DFT results

* TaF₅ adsorbed on Ru(0001)-(2×2)-O with 0.25 ML O in hcp hollows, molecular adsorbate, areal density 0.99 nm⁻²: vdW-DF2 shortest adsorbate–surface Ta–O distance 2.14 Å